First-principles data

## InSbTe₃ [R3m]
derived from perturbation theory for the dielectric response (r2SCAN) results
largest principal refractive index: 5.10
mean Born charge of Sb: 5.29 e

## BiCuTe₂ [P3m1]
derived from perturbation theory for the dielectric response (r2SCAN) results
largest principal refractive index: 5.47
mean Born charge of Bi: 6.13 e